Relaxed structures from a DFT study of Fe on Zn's site in MgZn7Se8 (F-43m)

They can include metastable forms and reference structures, such as a clean host or a free molecule. Learned potentials proposed many of the starting structures, and made any amorphous part.

A periodic cell (FeMg4Se32Zn27, charge -1, net moment 3 μB), relaxed in HSE06:
64
Lattice="0 11.4043 0 -11.4043 0 0 0 0 11.4043" pbc="T T T"
Mg -11.382 0.026 0.015
Zn -5.7 0.002 0.004
Zn -8.562 2.823 0.017
Zn -2.84 2.886 0.016
Zn -0.036 5.685 0.017
Zn -8.562 8.552 0.006
Zn -2.848 8.556 0.003
Se -4.27 1.427 1.42
Se -7.151 4.254 1.447
Se -1.429 4.275 1.426
Se -9.977 7.126 1.422
Se -7.12 9.971 1.422
Se -1.455 9.958 1.448
Se -9.936 1.456 1.453
Se -4.255 7.167 1.45
Zn -8.562 0.017 2.82
Zn -5.703 2.853 2.849
Fe -0.008 2.852 2.85
Zn -2.839 5.686 2.816
Zn -2.839 0.014 2.882
Zn -8.562 5.684 2.878
Zn -5.705 8.551 2.852
Zn -0.001 8.556 2.85
Se -7.155 1.456 4.246
Se -9.936 4.25 4.246
Se -1.459 7.156 4.245
Se -4.253 9.943 4.248
Se -1.434 1.429 4.273
Se -4.269 4.282 4.275
Se -7.119 7.136 4.277
Se -9.973 9.984 4.276
Mg -5.697 0.006 5.697
Zn -0.032 0.02 5.682
Zn -2.839 2.819 5.687
Zn -8.562 2.882 5.684
Mg -11.382 5.688 5.677
Zn -5.7 5.698 5.7
Zn -8.559 8.554 5.699
Zn -2.849 8.552 5.7
Se -9.973 1.426 7.122
Se -7.12 4.28 7.135
Se -1.455 4.254 7.148
Se -4.276 7.132 7.128
Se -1.424 9.976 7.13
Se -4.253 1.454 7.164
Se -9.955 7.158 7.156
Se -7.154 9.956 7.151
Zn -2.849 5.699 8.55
Zn -8.559 0.004 8.552
Zn -2.849 0.002 8.555
Zn -5.705 2.85 8.555
Zn -0.001 2.852 8.55
Zn -8.562 5.696 8.555
Zn -5.709 8.554 8.552
Zn -0.003 8.553 8.553
Se -4.255 4.252 9.939
Se -7.158 7.158 9.948
Se -9.956 9.951 9.948
Se -7.119 1.425 9.971
Se -1.459 1.457 9.951
Se -9.977 4.28 9.98
Se -1.426 7.137 9.969
Se -4.276 9.978 9.974
Mg -5.7 5.706 11.4

A periodic cell (FeMg4Se32Zn27, charge +2, net moment 4 μB), relaxed in HSE06 with forces of up to 0.17 eV/Å left:
64
Lattice="0 11.4043 0 -11.4043 0 0 0 0 11.4043" pbc="T T T"
Se -4.285 1.429 1.424
Se -1.416 4.269 1.434
Se -9.977 7.141 1.423
Se -7.135 9.988 1.425
Se -9.954 1.481 1.476
Se -7.145 4.255 1.451
Se -4.236 7.162 1.457
Se -1.449 9.948 1.451
Zn -5.707 2.85 2.848
Fe -0.007 2.858 2.846
Zn -8.531 5.729 2.811
Zn -0.01 8.549 2.848
Zn -5.704 8.553 2.85
Zn -2.878 11.376 2.811
Zn -2.879 5.725 2.887
Zn -8.534 11.375 2.891
Se -7.147 1.459 4.246
Se -9.954 4.229 4.224
Se -1.452 7.167 4.247
Se -4.236 9.955 4.245
Se -1.409 1.446 4.259
Se -4.283 4.28 4.278
Se -7.13 7.13 4.276
Se -9.978 9.971 4.278
Zn -8.533 2.808 5.73
Zn -2.877 2.884 5.728
Zn -5.712 5.703 5.707
Mg -0.014 5.716 5.708
Zn -8.553 8.546 5.712
Zn -2.858 8.55 5.705
Zn -11.377 11.377 5.725
Mg -5.697 11.402 5.704
Se -9.978 1.428 7.139
Se -7.134 4.279 7.123
Se -4.274 7.132 7.127
Se -1.426 9.988 7.122
Se -4.235 1.46 7.157
Se -1.448 4.255 7.161
Se -9.947 7.16 7.157
Se -7.155 9.953 7.157
Zn -8.553 5.708 8.549
Zn -2.857 5.703 8.549
Zn -5.708 8.551 8.549
Zn -5.704 2.849 8.55
Zn -0.01 2.85 8.552
Zn -0.003 8.553 8.55
Zn -8.553 11.391 8.555
Zn -2.857 11.398 8.553
Se -1.453 1.458 9.941
Se -4.239 4.25 9.947
Se -7.157 7.164 9.944
Se -7.13 1.43 9.981
Se -9.977 4.281 9.97
Se -1.425 7.131 9.98
Se -9.948 9.956 9.95
Se -4.275 9.982 9.978
Zn -2.881 2.811 11.374
Zn -8.531 2.885 11.374
Zn -11.381 5.723 11.377
Mg -5.697 5.712 11.392
Zn -8.554 8.554 11.391
Zn -2.856 8.553 11.398
Zn -5.712 11.394 11.396
Mg -0.016 11.398 11.388

A periodic cell (FeMg4Se32Zn27, charge +1, net moment 5 μB), relaxed in DD-RSH-CAM:
64
Lattice="0 11.4043 0 -11.4043 0 0 0 0 11.4043" pbc="T T T"
Zn -2.852 8.556 0
Zn -5.708 11.402 -0.001
Se -4.282 1.43 1.43
Se -7.142 4.26 1.442
Se -1.413 4.26 1.443
Se -9.984 7.135 1.426
Se -4.246 7.15 1.45
Se -7.135 9.984 1.427
Se -1.441 9.962 1.443
Se -9.968 1.473 1.47
Zn -5.708 2.854 2.849
Fe -0.002 2.857 2.845
Zn -8.532 5.729 2.815
Zn -0.009 8.556 2.849
Zn -2.873 11.382 2.818
Zn -2.876 5.724 2.886
Zn -5.703 8.554 2.85
Zn -8.535 11.376 2.888
Se -7.151 1.452 4.249
Se -9.969 4.233 4.228
Se -1.445 7.153 4.25
Se -4.248 9.96 4.25
Se -1.406 1.45 4.251
Se -4.281 4.272 4.272
Se -7.133 7.126 4.272
Se -9.984 9.975 4.275
Mg -5.695 0.006 5.696
Zn -8.536 2.813 5.728
Zn -2.872 2.883 5.725
Zn -5.708 5.702 5.704
Mg -0.01 5.718 5.705
Zn -8.55 8.552 5.708
Zn -2.855 8.551 5.703
Zn -11.38 11.382 5.725
Se -9.984 1.427 7.131
Se -4.247 1.453 7.147
Se -7.136 4.273 7.121
Se -1.441 4.259 7.145
Se -9.955 7.15 7.147
Se -4.276 7.128 7.123
Se -7.148 9.963 7.143
Se -1.43 9.982 7.124
Zn -5.703 2.851 8.553
Zn -0.009 2.853 8.551
Zn -8.553 5.706 8.552
Zn -2.852 5.703 8.551
Zn -5.705 8.556 8.551
Zn -0.003 8.553 8.553
Zn -8.55 11.398 8.554
Zn -2.854 11.403 8.556
Se -7.133 1.43 9.981
Se -1.445 1.452 9.954
Se -9.983 4.276 9.971
Se -4.246 4.251 9.957
Se -1.427 7.126 9.98
Se -7.155 7.153 9.953
Se -9.955 9.959 9.956
Se -4.275 9.983 9.979
Zn -2.876 2.816 11.383
Zn -8.531 2.886 11.378
Zn -11.379 5.723 11.383
Mg -5.692 5.712 11.395
Zn -8.553 8.554 11.399
Mg -0.009 11.401 11.389

A periodic cell (FeMg4Se32Zn27, net moment 4 μB), relaxed in DD-RSH-CAM with forces of up to 0.14 eV/Å left:
64
Lattice="0 11.4043 0 -11.4043 0 0 0 0 11.4043" pbc="T T T"
Zn -2.849 8.557 0
Se -9.909 1.429 1.423
Se -4.284 1.422 1.421
Se -7.135 4.265 1.437
Se -1.476 4.308 1.393
Se -9.978 7.128 1.426
Se -4.26 7.163 1.444
Se -7.127 9.969 1.42
Se -1.442 9.962 1.441
Zn -5.705 2.852 2.85
Fe 0 2.86 2.842
Zn -8.531 5.716 2.846
Zn -2.865 11.391 2.848
Zn -2.874 5.718 2.855
Zn -5.705 8.556 2.852
Zn -0.003 8.554 2.85
Zn -8.537 11.391 2.855
Se -7.144 1.445 4.256
Se -1.464 1.403 4.3
Se -9.909 4.278 4.274
Se -4.284 4.281 4.279
Se -7.122 7.14 4.279
Se -1.45 7.151 4.253
Se -4.256 9.949 4.255
Se -9.976 9.979 4.274
Mg -5.695 0 5.703
Zn -8.537 2.847 5.715
Zn -2.865 2.854 5.716
Mg -11.394 5.709 5.696
Zn -5.707 5.705 5.709
Zn -8.556 8.555 5.707
Zn -2.852 8.551 5.704
Zn -0.003 11.397 5.708
Se -9.977 1.428 7.126
Se -7.127 4.281 7.138
Se -1.441 4.26 7.144
Se -4.274 7.132 7.129
Se -7.149 9.959 7.147
Se -1.429 9.975 7.132
Se -4.257 1.446 7.157
Se -9.957 7.154 7.153
Zn -2.849 5.701 8.548
Zn -5.705 2.85 8.55
Zn -0.004 2.852 8.552
Zn -8.561 5.703 8.557
Zn -5.707 8.554 8.552
Zn -0.002 8.553 8.553
Zn -8.557 11.4 8.551
Zn -2.851 11.403 8.556
Se -4.26 4.258 9.942
Se -7.122 1.423 9.966
Se -1.449 1.45 9.956
Se -9.979 4.275 9.979
Se -1.43 7.135 9.971
Se -7.156 7.154 9.951
Se -9.957 9.954 9.952
Se -4.274 9.977 9.974
Mg -11.394 0.006 11.398
Zn -2.875 2.847 11.388
Zn -8.53 2.856 11.39
Mg -5.694 5.716 11.39
Zn -0.005 5.709 11.397
Zn -8.561 8.55 11.402
Zn -5.707 11.397 11.4

A periodic cell (FeMg4Se32Zn27, charge -1, net moment 3 μB), relaxed in DD-RSH-CAM:
64
Lattice="0 11.4043 0 -11.4043 0 0 0 0 11.4043" pbc="T T T"
Mg -11.381 0.021 0.009
Zn -5.7 0 0.002
Zn -8.559 2.825 0.014
Zn -2.844 2.884 0.01
Zn -0.034 5.689 0.012
Zn -8.561 8.552 0.004
Zn -2.849 8.556 0.002
Se -9.93 1.436 1.433
Se -4.271 1.426 1.419
Se -7.144 4.262 1.439
Se -1.445 4.289 1.412
Se -9.976 7.127 1.421
Se -4.263 7.163 1.444
Se -7.119 9.969 1.422
Se -1.449 9.963 1.44
Zn -8.559 0.014 2.821
Zn -5.704 2.854 2.848
Fe -0.006 2.852 2.85
Zn -2.843 5.691 2.818
Zn -0.001 8.556 2.85
Zn -2.843 0.01 2.88
Zn -8.559 5.688 2.877
Zn -5.704 8.551 2.852
Se -7.148 1.448 4.254
Se -1.447 1.414 4.287
Se -9.93 4.269 4.266
Se -4.271 4.282 4.276
Se -7.118 7.137 4.278
Se -1.455 7.151 4.252
Se -4.261 9.946 4.255
Se -9.972 9.982 4.276
Mg -5.697 0.005 5.697
Zn -0.029 0.015 5.687
Zn -2.842 2.822 5.692
Zn -8.559 2.881 5.688
Mg -11.381 5.694 5.681
Zn -5.7 5.7 5.702
Zn -8.557 8.554 5.7
Zn -2.85 8.552 5.701
Se -9.972 1.425 7.124
Se -7.119 4.28 7.138
Se -1.449 4.262 7.143
Se -4.276 7.133 7.13
Se -7.147 9.961 7.145
Se -1.426 9.973 7.133
Se -4.261 1.447 7.16
Se -9.959 7.155 7.153
Zn -2.849 5.699 8.55
Zn -8.557 0.002 8.553
Zn -2.85 0.001 8.554
Zn -5.704 2.85 8.555
Zn -0.002 2.852 8.55
Zn -8.561 5.698 8.555
Zn -5.71 8.554 8.552
Zn -0.002 8.553 8.553
Se -4.263 4.258 9.943
Se -7.118 1.424 9.969
Se -1.455 1.45 9.955
Se -9.976 4.28 9.979
Se -1.428 7.138 9.968
Se -7.153 7.153 9.953
Se -9.96 9.953 9.951
Se -4.276 9.976 9.973
Mg -5.699 5.709 11.397

A periodic cell (FeMg4Se32Zn27, charge +2), relaxed in DD-RSH-CAM:
64
Lattice="0 11.4043 0 -11.4043 0 0 0 0 11.4043" pbc="T T T"
Zn -8.552 2.857 0
Zn -5.705 11.396 0.008
Mg -0.01 11.39 0
Se -4.278 1.426 1.437
Se -1.449 4.285 1.406
Se -9.982 7.131 1.423
Se -4.261 7.158 1.44
Se -7.134 9.98 1.425
Se -9.949 1.45 1.467
Se -7.154 4.254 1.455
Se -1.459 9.955 1.45
Fe -11.386 2.894 2.803
Zn -8.554 5.71 2.845
Zn -0.009 8.548 2.844
Zn -2.84 0 2.864
Zn -5.709 2.851 2.852
Zn -2.876 5.718 2.864
Zn -5.699 8.553 2.856
Zn -8.543 11.375 2.882
Se -1.384 1.481 4.243
Se -1.453 7.155 4.243
Se -4.244 9.957 4.249
Se -7.149 1.452 4.253
Se -9.942 4.236 4.255
Se -4.277 4.28 4.274
Se -7.129 7.133 4.276
Se -9.986 9.974 4.277
Zn -11.401 0.005 5.696
Mg -5.687 -0.001 5.706
Zn -8.543 2.82 5.724
Zn -2.847 2.865 5.701
Zn -5.71 5.699 5.703
Mg -0.003 5.711 5.701
Zn -8.553 8.551 5.709
Zn -2.852 8.55 5.704
Se -9.978 1.426 7.135
Se -4.235 1.464 7.149
Se -7.128 4.284 7.132
Se -4.274 7.129 7.125
Se -7.147 9.961 7.148
Se -1.424 9.995 7.113
Se -1.436 4.256 7.152
Se -9.951 7.159 7.153
Zn -5.707 2.839 8.547
Zn -2.852 5.693 8.547
Zn -0.005 8.562 8.542
Zn -2.851 11.401 8.55
Zn -11.403 2.85 8.558
Zn -8.563 5.703 8.557
Zn -5.707 8.547 8.55
Zn -8.548 11.393 8.559
Se -4.247 4.251 9.948
Se -7.154 7.157 9.948
Se -7.127 1.431 9.983
Se -1.444 1.451 9.951
Se -9.979 4.281 9.983
Se -1.429 7.142 9.965
Se -9.951 9.956 9.953
Se -4.281 9.989 9.972
Zn -2.876 2.814 11.387
Mg -5.71 5.695 11.396
Zn -0.004 5.716 11.389
Zn -8.557 8.546 11.4
Zn -2.861 8.55 11.398

A periodic cell (FeMg4Se32Zn27, charge +2, net moment 4 μB), relaxed in DD-RSH-CAM:
64
Lattice="0 11.4043 0 -11.4043 0 0 0 0 11.4043" pbc="T T T"
Se -4.281 1.43 1.426
Se -7.145 4.258 1.449
Se -1.415 4.265 1.438
Se -9.978 7.138 1.426
Se -7.132 9.986 1.426
Se -1.443 9.958 1.446
Se -9.961 1.477 1.473
Se -4.242 7.156 1.454
Zn -5.708 2.849 2.847
Fe -0.004 2.859 2.845
Zn -8.534 5.725 2.816
Zn -5.705 8.551 2.849
Zn -0.011 8.551 2.847
Zn -2.875 11.379 2.816
Zn -2.876 5.722 2.883
Zn -8.536 11.377 2.885
Se -7.15 1.458 4.247
Se -9.959 4.231 4.228
Se -4.244 9.96 4.249
Se -1.408 1.447 4.257
Se -4.278 4.277 4.277
Se -7.13 7.131 4.276
Se -1.445 7.159 4.251
Se -9.981 9.976 4.277
Mg -5.698 0.003 5.698
Zn -8.534 2.815 5.729
Zn -2.873 2.878 5.725
Zn -5.711 5.7 5.704
Mg -0.009 5.715 5.707
Zn -8.554 8.549 5.708
Zn -2.857 8.549 5.702
Zn -11.384 11.38 5.722
Se -9.98 1.429 7.135
Se -7.131 4.28 7.125
Se -4.274 7.132 7.127
Se -7.147 9.962 7.149
Se -1.426 9.985 7.125
Se -4.244 1.456 7.152
Se -1.441 4.26 7.152
Se -9.95 7.155 7.152
Zn -8.553 5.706 8.55
Zn -2.856 5.7 8.548
Zn -5.709 8.551 8.548
Zn -0.011 2.85 8.55
Zn -5.705 2.851 8.55
Zn -0.001 8.552 8.551
Zn -8.554 11.393 8.552
Zn -2.857 11.4 8.552
Se -1.448 1.454 9.948
Se -7.13 1.43 9.981
Se -9.978 4.281 9.974
Se -4.245 4.254 9.954
Se -1.424 7.13 9.981
Se -7.151 7.158 9.953
Se -9.952 9.96 9.956
Se -4.275 9.982 9.979
Zn -2.879 2.816 11.377
Zn -8.534 2.881 11.377
Zn -11.384 5.72 11.38
Mg -5.697 5.709 11.395
Zn -8.555 8.552 11.394
Zn -2.856 8.552 11.4
Zn -5.711 11.396 11.398
Mg -0.013 11.399 11.388

A periodic cell (FeMg4Se32Zn27, charge +1, atomic moments summing to 4.5 μB), relaxed in HSE06:
64
Lattice="0 11.4043 0 -11.4043 0 0 0 0 11.4043" pbc="T T T"
Se -4.279 1.429 1.426
Se -1.408 4.257 1.444
Se -9.98 7.134 1.425
Se -7.134 9.985 1.423
Se -9.968 1.488 1.486
Se -7.155 4.248 1.454
Se -4.24 7.157 1.453
Se -1.45 9.951 1.452
Zn -5.703 2.853 2.849
Fe -0.009 2.857 2.845
Zn -8.536 5.724 2.823
Zn -0.004 8.554 2.849
Zn -2.868 11.385 2.824
Zn -2.872 5.721 2.88
Zn -5.703 8.553 2.852
Zn -8.538 11.38 2.881
Se -7.16 1.462 4.24
Se -1.398 1.457 4.245
Se -9.968 4.216 4.214
Se -1.454 7.164 4.242
Se -4.24 9.954 4.245
Se -4.279 4.275 4.273
Se -7.133 7.126 4.274
Se -9.982 9.975 4.273
Mg -5.7 0.002 5.7
Zn -8.538 2.821 5.725
Zn -2.868 2.877 5.721
Zn -5.704 5.706 5.705
Mg -0.015 5.715 5.706
Zn -8.55 8.554 5.708
Zn -2.855 8.552 5.707
Zn -11.381 11.387 5.719
Se -9.982 1.428 7.131
Se -7.134 4.278 7.121
Se -4.276 7.13 7.127
Se -1.426 9.985 7.121
Se -4.24 1.457 7.152
Se -1.45 4.249 7.155
Se -9.947 7.155 7.152
Se -7.155 9.953 7.153
Zn -5.703 2.85 8.553
Zn -0.004 2.853 8.552
Zn -8.552 5.707 8.554
Zn -2.852 5.705 8.551
Zn -5.705 8.555 8.552
Zn 0 8.553 8.553
Zn -8.55 11.398 8.552
Zn -2.855 11.4 8.554
Se -1.454 1.459 9.942
Se -4.24 4.249 9.95
Se -7.159 7.161 9.945
Se -7.133 1.428 9.98
Se -9.98 4.277 9.973
Se -1.426 7.126 9.98
Se -9.947 9.954 9.951
Se -4.276 9.979 9.977
Zn -2.872 2.822 11.385
Zn -8.536 2.878 11.383
Zn -11.382 5.72 11.386
Mg -5.7 5.71 11.396
Zn -8.552 8.552 11.398
Zn -2.852 8.555 11.401
Zn -5.704 11.401 11.4
Mg -0.014 11.4 11.391

A periodic cell (FeMg4Se32Zn27, atomic moments summing to 3.7 μB), relaxed in HSE06:
64
Lattice="0 11.4043 0 -11.4043 0 0 0 0 11.4043" pbc="T T T"
Mg -11.395 0.013 0.002
Zn -8.558 8.552 -0.001
Zn -2.853 8.553 0.001
Se -4.282 1.426 1.421
Se -7.147 4.257 1.446
Se -1.452 4.29 1.41
Se -9.977 7.129 1.425
Se -7.128 9.974 1.424
Se -1.45 9.953 1.448
Se -9.925 1.458 1.453
Se -4.249 7.162 1.457
Fe -0.005 2.86 2.842
Zn -8.545 5.706 2.849
Zn -2.856 11.4 2.849
Zn -5.707 2.851 2.851
Zn -2.861 5.707 2.853
Zn -5.703 8.554 2.851
Zn -0.002 8.553 2.851
Zn -8.547 11.399 2.851
Se -7.155 1.453 4.249
Se -9.925 4.247 4.245
Se -1.456 7.158 4.246
Se -4.247 9.948 4.243
Se -1.444 1.422 4.283
Se -4.282 4.281 4.275
Se -7.125 7.135 4.272
Se -9.976 9.982 4.273
Mg -5.696 0.001 5.701
Zn -8.546 2.85 5.708
Zn -2.858 2.854 5.707
Mg -11.395 5.7 5.689
Zn -5.708 5.703 5.705
Zn -8.555 8.553 5.703
Zn -2.853 8.554 5.701
Zn -0.003 11.4 5.705
Se -9.976 1.43 7.124
Se -7.127 4.277 7.133
Se -4.274 7.13 7.126
Se -1.427 9.976 7.13
Se -4.248 1.458 7.159
Se -1.449 4.253 7.152
Se -9.951 7.157 7.155
Se -7.156 9.952 7.155
Zn -8.556 -0.001 8.553
Zn -2.853 0.001 8.553
Zn -5.703 2.851 8.552
Zn -0.002 2.851 8.553
Zn -8.558 5.702 8.555
Zn -2.852 5.7 8.553
Zn -5.704 8.553 8.553
Zn 0 8.553 8.554
Se -1.456 1.456 9.949
Se -4.249 4.245 9.944
Se -7.162 7.161 9.945
Se -9.951 9.952 9.949
Se -7.125 1.43 9.97
Se -9.977 4.276 9.978
Se -1.427 7.133 9.972
Se -4.274 9.981 9.975
Zn -2.862 2.848 11.398
Zn -8.544 2.853 11.399
Mg -5.695 5.713 11.393
Zn -0.002 5.706 11.4
Zn -5.708 11.402 11.403

A periodic cell (FeMg4Se32Zn27, charge -1, atomic moments summing to 2.8 μB), relaxed in HSE06:
64
Lattice="0 11.4043 0 -11.4043 0 0 0 0 11.4043" pbc="T T T"
Mg -11.38 0.027 0.015
Zn -8.562 2.831 0.013
Zn -2.842 2.879 0.011
Zn -0.03 5.688 0.013
Zn -8.555 8.555 -0.001
Zn -2.853 8.551 -0.001
Zn -5.704 11.403 -0.001
Se -4.274 1.425 1.416
Se -7.149 4.254 1.447
Se -1.431 4.279 1.423
Se -9.974 7.134 1.416
Se -7.121 9.972 1.423
Se -1.456 9.953 1.443
Se -9.929 1.457 1.456
Se -4.256 7.167 1.453
Zn -8.562 0.011 2.829
Zn -2.841 5.69 2.822
Zn -0.003 8.554 2.85
Zn -2.843 0.009 2.874
Zn -5.701 2.852 2.85
Fe -0.01 2.852 2.85
Zn -8.562 5.689 2.87
Zn -5.705 8.553 2.851
Se -7.155 1.455 4.246
Se -9.929 4.247 4.245
Se -1.463 7.16 4.249
Se -4.254 9.941 4.247
Se -1.441 1.426 4.275
Se -4.273 4.285 4.278
Se -7.119 7.136 4.273
Se -9.972 9.976 4.28
Mg -5.697 0.005 5.697
Zn -0.028 0.017 5.685
Zn -2.843 2.827 5.693
Zn -8.562 2.873 5.69
Mg -11.38 5.687 5.675
Zn -5.704 5.702 5.703
Zn -8.553 8.55 5.704
Zn -2.854 8.554 5.704
Se -9.972 1.422 7.13
Se -7.121 4.278 7.134
Se -4.277 7.133 7.129
Se -1.424 9.975 7.131
Se -4.254 1.455 7.166
Se -1.457 4.259 7.153
Se -9.955 7.159 7.157
Se -7.15 9.954 7.153
Zn -5.705 2.85 8.553
Zn -0.003 2.852 8.553
Zn -8.555 5.702 8.552
Zn -2.853 5.702 8.555
Zn -5.706 8.553 8.553
Zn -0.001 8.554 8.552
Zn -8.553 11.402 8.557
Zn -2.854 11.402 8.552
Se -1.463 1.453 9.946
Se -4.256 4.249 9.938
Se -7.155 7.16 9.946
Se -9.955 9.949 9.948
Se -7.119 1.428 9.97
Se -9.974 4.285 9.972
Se -1.425 7.139 9.968
Se -4.277 9.977 9.973
Mg -5.699 5.707 11.399

A periodic cell (FeMg4Se32Zn27, charge +2), relaxed in HSE06:
64
Lattice="0 11.4043 0 -11.4043 0 0 0 0 11.4043" pbc="T T T"
Se -4.283 1.43 1.428
Se -9.983 7.135 1.428
Se -7.147 9.996 1.425
Se -7.159 4.241 1.461
Se -1.331 4.171 1.531
Se -4.229 7.143 1.456
Se -1.447 9.943 1.453
Se -10.054 1.567 1.575
Fe -11.402 2.872 2.832
Zn -5.7 2.852 2.85
Zn -8.536 5.726 2.8
Zn -0.005 8.553 2.849
Zn -2.865 11.385 2.792
Zn -2.876 5.726 2.911
Zn -5.701 8.554 2.854
Zn -8.535 11.373 2.91
Se -1.3 1.558 4.144
Se -10.053 4.127 4.136
Se -7.161 1.466 4.235
Se -1.451 7.168 4.241
Se -4.225 9.969 4.24
Se -4.283 4.273 4.271
Se -7.146 7.114 4.271
Se -9.984 9.971 4.271
Mg -5.698 0 5.702
Zn -8.534 2.792 5.734
Zn -2.865 2.909 5.721
Zn -5.705 5.71 5.709
Mg -0.039 5.711 5.704
Zn -8.548 8.551 5.715
Zn -2.857 8.555 5.708
Zn -11.352 11.386 5.72
Se -9.985 1.431 7.135
Se -4.225 1.462 7.137
Se -7.147 4.277 7.11
Se -9.952 7.144 7.141
Se -4.276 7.13 7.126
Se -1.423 9.999 7.106
Se -1.447 4.249 7.163
Se -7.155 9.953 7.153
Zn -5.701 2.848 8.552
Zn -0.005 2.853 8.553
Zn -8.552 5.713 8.554
Zn -2.855 5.709 8.553
Zn -5.705 8.554 8.552
Zn 0 8.554 8.552
Zn -8.548 11.391 8.555
Zn -2.858 11.397 8.551
Se -1.451 1.46 9.938
Se -7.159 7.16 9.946
Se -7.146 1.431 9.992
Se -4.229 4.246 9.963
Se -9.983 4.274 9.971
Se -1.423 7.114 9.992
Se -9.953 9.965 9.963
Se -4.276 9.98 9.976
Zn -2.877 2.79 11.379
Zn -8.536 2.902 11.38
Zn -11.357 5.722 11.384
Mg -5.705 5.708 11.398
Zn -8.552 8.552 11.394
Zn -2.855 8.553 11.398
Zn -5.706 11.396 11.396
Mg -0.039 11.402 11.396

A periodic cell (FeMg4Se32Zn27, charge +2, atomic moments summing to 3.8 μB), relaxed in HSE06 with forces of up to 0.14 eV/Å left:
64
Lattice="0 11.4043 0 -11.4043 0 0 0 0 11.4043" pbc="T T T"
Se -4.279 1.432 1.426
Se -1.411 4.264 1.438
Se -9.977 7.137 1.426
Se -7.135 9.989 1.426
Se -9.963 1.482 1.476
Se -7.148 4.252 1.454
Se -4.235 7.161 1.459
Se -1.45 9.949 1.456
Zn -5.707 2.849 2.849
Fe -0.006 2.857 2.846
Zn -8.536 5.721 2.82
Zn -5.704 8.553 2.849
Zn -0.008 8.55 2.849
Zn -2.874 11.381 2.819
Zn -2.874 5.72 2.879
Zn -8.538 11.383 2.882
Se -7.152 1.46 4.245
Se -9.963 4.227 4.222
Se -1.454 7.166 4.243
Se -4.234 9.954 4.244
Se -1.405 1.451 4.255
Se -4.278 4.278 4.275
Se -7.13 7.129 4.276
Se -9.978 9.977 4.275
Zn -8.536 2.817 5.723
Zn -2.873 2.877 5.723
Zn -5.709 5.7 5.704
Mg -0.017 5.716 5.709
Zn -8.555 8.548 5.708
Zn -2.855 8.55 5.703
Zn -11.382 11.382 5.72
Mg -5.698 11.403 5.702
Se -9.977 1.432 7.133
Se -7.134 4.278 7.122
Se -4.273 7.132 7.126
Se -1.425 9.989 7.121
Se -4.234 1.46 7.157
Se -1.45 4.25 7.161
Se -9.945 7.16 7.158
Se -7.157 9.953 7.158
Zn -8.555 5.705 8.55
Zn -2.855 5.701 8.55
Zn -5.707 8.551 8.55
Zn -5.703 2.85 8.55
Zn -0.008 2.848 8.552
Zn -0.002 8.553 8.551
Zn -8.555 11.395 8.553
Zn -2.855 11.4 8.552
Se -1.455 1.462 9.942
Se -4.237 4.248 9.947
Se -7.161 7.165 9.943
Se -9.946 9.954 9.95
Se -7.13 1.431 9.982
Se -9.978 4.278 9.974
Se -1.425 7.13 9.981
Se -4.273 9.984 9.978
Zn -2.876 2.82 11.379
Zn -8.536 2.877 11.381
Zn -11.385 5.719 11.382
Mg -5.698 5.71 11.392
Zn -8.555 8.552 11.396
Zn -2.855 8.552 11.401
Zn -5.709 11.397 11.399
Mg -0.019 11.396 11.387

A periodic cell (FeMg4Se32Zn27, charge +1, atomic moments summing to 4.7 μB), relaxed in DD-RSH-CAM:
64
Lattice="0 11.4043 0 -11.4043 0 0 0 0 11.4043" pbc="T T T"
Zn -2.853 2.844 0.074
Zn -8.55 2.861 0.067
Zn -8.546 8.558 0.076
Zn -2.854 8.55 0.08
Se -7.121 4.289 1.414
Se -1.335 4.302 1.399
Se -7.074 10.044 1.365
Se -1.411 9.994 1.412
Se -9.982 1.45 1.49
Se -4.265 1.436 1.476
Se -9.977 7.135 1.467
Se -4.25 7.138 1.492
Fe -0.002 2.873 2.829
Zn -8.551 5.636 2.841
Zn -5.786 8.557 2.846
Zn -2.857 11.315 2.845
Zn -5.787 2.847 2.853
Zn -2.853 5.627 2.858
Zn -0.086 8.551 2.851
Zn -8.54 11.308 2.858
Se -7.211 1.454 4.249
Se -1.417 1.481 4.222
Se -1.501 7.155 4.248
Se -9.982 4.212 4.251
Se -4.266 4.225 4.266
Se -7.176 7.127 4.27
Se -9.979 9.936 4.267
Se -4.252 9.921 4.257
Zn -11.306 0.088 5.614
Mg -5.659 0.055 5.647
Zn -5.602 5.8 5.605
Mg -11.394 5.788 5.677
Zn -8.541 2.844 5.798
Zn -2.858 2.858 5.793
Zn -8.553 8.549 5.788
Zn -2.85 8.561 5.788
Se -7.073 4.336 7.061
Se -1.41 4.291 7.112
Se -7.111 9.997 7.109
Se -1.369 10.046 7.06
Se -9.979 1.435 7.17
Se -4.252 1.445 7.185
Se -9.959 7.147 7.195
Se -4.268 7.133 7.171
Zn -5.786 2.856 8.55
Zn -8.545 5.623 8.547
Zn -0.086 8.561 8.545
Zn -2.851 11.317 8.546
Zn -0.085 2.851 8.556
Zn -2.854 5.621 8.556
Zn -5.785 8.55 8.556
Zn -8.553 11.319 8.557
Se -7.175 1.433 9.979
Se -1.502 1.454 9.951
Se -9.977 4.234 9.972
Se -4.25 4.21 9.967
Se -7.197 7.148 9.957
Se -1.466 7.129 9.977
Se -9.959 9.912 9.958
Se -4.269 9.935 9.973
Mg -11.395 0.025 11.318
Zn -5.602 0.096 11.307
Zn -11.302 5.804 11.302
Mg -5.657 5.756 11.35
